Calculated properties

When the band of the bend of OH bonded to Zr (mixed with the torsion of OH bonded to Si; one mode per cell) at the reacting site after the step Zr-O-H* + HfCl4 → Zr-O-HfCl3* + HCl (earlier: ZrCl4 binds at O-H and loses Cl as HCl, then H2O replaces the grafted group's Cl with OH, releasing HCl (three times)) on hydroxylated α-cristobalite SiO2(101) (single silanols, 4.9 OH/nm²) (simulation cell of 1.6 nm²) is calculated with r2SCAN+rVV10 (remark: not checked against measurements; the product may have lower forms), the integrated IR absorption intensity per cell, polarised along the surface normal is 30 km/mol.
We ran r2SCAN+rVV10 on the band of the antisymmetric N-H stretch of NH2 bonded to Si (2 modes per cell) at the reacting site before the step N-H* + Hf(NEtMe)4 → N-Hf(NEtMe)3* + HNEtMe on NH2/H-terminated Si(100)-(2×1) (one of each per dimer, all NH2 on the same side of the dimer row) (simulation cell of 1.2 nm²) (remark: not checked against measurements) and found that its integrated IR absorption intensity per cell, polarised along the surface normal is 1.9 km/mol.